[r2SCAN meta-GGA] excess carbon atom in a-Ru80P20, one simulation cell, highest-energy saddle on the lowest-barrier system-spanning path, near neighbours Ru 1.90, 1.91, 1.95, 2.37 Å, without ZPE (remark: not checked against measurements; for H in metallic glasses such barriers are mostly above the measured ones; a learned potential made the glass): activation energy of permeation per atom, from diamond = 1.90 eV, diffusivity activation energy (Ea) = 1.40 eV
[r2SCAN meta-GGA] tetragonal GeO2, interstitial iron (Fe_i) diffusion, path: the lowest for long-range travel along one line, charge +2 (remark: a change of spin could lower the barrier; the supercell may bias an open shell's anisotropy; not checked against measurements): Em(ΔV/V0 = -1.5%, hydrostatic strain) = 0.726 eV, Em(ΔV/V0 = +1.5%, hydrostatic strain) = 0.590 eV, migration barrier Em (ε_biaxial = -2%, (001) plane) = 0.801 eV, migration barrier Em (ε_biaxial = +2%, (001) plane) = 0.429 eV, migration energy at -1% strain under uniaxial stress along [100], most favorable orientation = 0.826 eV, migration energy at +1% strain under uniaxial stress along [100], most favorable orientation = 0.776 eV
[HSE06 hybrid DFT] rock-salt MgO, complex formed by an interstitial hydrogen atom and titanium incorporated on the magnesium sublattice, charge -1, spin 1, about C3v symmetry, nucleus: H with 1 Ti at 1.69 Å and 3 Mg at 1.79 Å, part of the defect, 1.69 Å from the atom with the most spin: weakest principal component of the ¹H hyperfine interaction = -0.64 MHz, intermediate-magnitude principal value of the ¹H hyperfine tensor = -34.1 MHz, ¹H HFC Azz (principal value of largest magnitude) = -34.1 MHz
[r²SCAN+rVV10] SiO2(0001) (α-quartz, 9.7 F per nm²) after adsorbing 0.7 HF per nm², lateral cell area of 1.44 nm² (remark: a rebuilt layer, which a real surface needn't reach): mean Bader charge before modification of surface Si bonded to 1 F of the added atoms = 3.37 e, final-state mean Bader charge of surface silicon bonded to 1 added F = 3.37 e, starting mean length of the surviving Si–O back bonds at surface Si to which 1 added F will be bonded = 1.614 Å, mean Si–O back-bond length after modification, intact back bonds of surface Si bonded to 1 added F = 1.608 Å
[HSE06 hybrid DFT] a-Al2O3-coated a-InGaZnO4, O atom (bonded to 1 Ga at 1.80 Å, 1 In at 2.07 Å and 1 Zn at 2.16 Å; 4.2 Å from the defect's centre; 5.0 Å into the amorphous InGaZnO4 from the interface) at C on O's site with added H (charge +7; 2.8 Å into the amorphous InGaZnO4 from the interface) in a stack (remark: one small model of the interface; includes a wider rearrangement of the stack; an unsure alignment; atoms move off their sites): ground-state IAO charge of O = -0.93 e
[r2SCAN meta-GGA] monoclinic HfO2 [P21/c], C on O's site next to Sn on Hf's site, charge +2, on the O site with 3 Hf at 2.04 to 2.14 Å, atom: Sn with 2 O at 2.02 to 2.13 Å and 1 C at 2.09 Å, part of the defect: ground-state partial charge on tin from Bader analysis = 1.21 e
[r2SCAN meta-GGA] diffusion of the B interstitial or interstitialcy along the Σ3 (112)[1-10] symmetric tilt grain boundary in diamond-cubic Si, in the 0 charge state (remark: not checked against measurements; a filled level lies in the conduction band, so the defect's own charge may not be the cell's): E(segregated defect) − E(same defect in bulk Si) = -1.27 eV
[RPBE ΔSCF on r²SCAN+rVV10 geometries] 0.25 ML O(hcp)/Ru(0001)-(2×2), C atom (in a molecule with no bond to the surface; bonded to 3 H and Si; 1.5 Å above the adsorbate-free surface's top heavy atom) of intact adsorbed SiMe3(OMe), surface concentration Γ = 0.99 nm⁻² (remark: its lab check passed, but had no case like this): EB(C 1s) (EF = 0, calibrated to one experimental line) = 283.85 eV
[RPBE ΔSCF on r²SCAN+rVV10 geometries] Cu(111) (clean surface), Si atom (bonded to 3 O and C) of intact adsorbed (3-aminopropyl)triethoxysilane, surface concentration Γ = 0.67 nm⁻² (remark: not checked against measurements; the hole is probably overscreened in this small cell): core-level Si 2p3/2 binding-energy shift (relative to Si bonded to 3 O and C in gaseous APTES, after adding the adsorbate-free surface's work function) = -0.20 eV
[ωB97M-V//ωB97X-D3(BJ)] reactant complex of the gas-phase oxidative addition RhCp + SiHCl3 → RhH(SiCl3)Cp, S = 1 (remark: not checked against measurements): ΔH(298 K) relative to separated reactants = -57.6 kJ/mol
[harmonic transition-state theory on r²SCAN+rVV10//rev-vdW-DF2] reaction Mo(PF3)6* → Mo(PF3)5* + PF3* on Si-terminated tetragonal MoSi2(112) precovered with 2.4 Cl per nm², simulation cell of 1.65 nm² in the surface plane (remark: the same calculation in rev-vdW-DF2 missed its lab check on clean surfaces' barriers; may be too fast, as any rise to the separated fragments isn't counted): log10 of the forward rate constant in s⁻¹ at 200 °C = -4.5, log10 of the forward rate constant in s⁻¹ at 300 °C = -1.3, log10 of the forward rate constant in s⁻¹ at 400 °C = 0.9, log10 of the reactive uptake coefficient at 300 °C, excluding site blocking by the layer = -13.1
[HSE06 ΔSCF on r²SCAN+rVV10 geometries] Ge(100)-(2×1), with one OH and one H on each dimer, and every OH on the same side of the row, surface Ge atom (bonded to 3 Ge, and to O of the adsorbate; 1.6 Å below the adsorbate-free surface's top heavy atom) beside reacted hexafluoroacetylacetone (enol) (turned into C5H3F6O3 (with OH from the slab, on Ge)), coverage 0.78 per nm² (remark: its lab check passed, but had no case like this; a 3p hole stands in for the 3d one; other products may be lower): binding energy Eb of the germanium 3d5/2 level with respect to the vacuum level of the surface without adsorbates (calibrated to one measured line) = 34.64 eV, germanium 3d5/2 core-electron binding energy shift (ΔCEBE) from the same level in the substrate = 0.69 eV